DFT results

tetragonal magnesium zirconate (I4/mcm, No. 140) | PET-MAD-S 1.6+D3(BJ) (machine-learned potential) | volume per atom: 12.4 Å³/atom
cubic ZrNi2 (Fd-3m, No. 227), at 1.5 GPa | LDA | electronic density of states near the Fermi level (within about 0.2 eV): 1.040 states/eV per atom
Cd4Se2STe (Pmm2), -3% uniaxial strain along [100] | HSE06@PBE | calculated bandgap energy: 0.92 eV
TaNbN2 (Pc) | PET-OMAD-S (machine-learned potential) (remark: without LO-TO splitting) | maximum zone-center phonon frequency (no LO-TO splitting): 551 cm-1
hexagonal Ge3Si3N8 (P-6, No. 174), -1.5% biaxial strain in the (0001) plane | PBEsol (remark: doubtful) | harmonic mean of the directional hole effective masses: 1.351 m0 | elastic strain energy: 7.766 meV per atom
monoclinic ZrTi3N4 (C2/m, No. 12), -0.75% uniaxial strain along [001] | PBE | cell length a: 10.19 Å | b lattice parameter: 3.076 Å | c lattice constant: 5.300 Å | ρ_calc: 5.903 g/cm3 | mean nearest-neighbour distance: 2.114 Å | smallest first-neighbour distance of nitrogen: 2.074 Å
orthorhombic ZrHf7Si8 (Cmmm, No. 65) | PBEsol | electronic density of states near the Fermi level (within about 0.4 eV): 0.482 states/eV per atom
TiGeO4 (Cmmm), on the lattice of ZrGeO4 | PBEsol | mean nearest-neighbour distance: 1.984 Å | ⟨d_NN⟩ (Ti site, 6-fold coordination): 2.020 Å
hexagonal Mn2Mo (P63/mmc, No. 194) | PET-OMat-S (machine-learned potential) | Hill shear modulus: 93.84 GPa | VRH Young's modulus: 251.1 GPa | C11: 388.4 GPa | C12: 194.1 GPa | C13: 185.7 GPa | C33: 418.3 GPa
orthorhombic Ag5NiSn2 (Pmm2, No. 25), at 6 GPa | PET-MAD-S 1.6 (machine-learned potential) | volume per atom: 16.8 Å³/atom
orthorhombic AlBN2 (Amm2, No. 38), at 1 GPa | rev-vdW-DF2 | calculated bandgap energy: 3.19 eV
tetragonal FePt2Ni9 (P4/mmm, No. 123), +1% uniaxial strain along [001] | EAM (force field) | elastic strain energy: 0.352 meV per atom | uniaxial stress σ (positive in tension): 0.999 GPa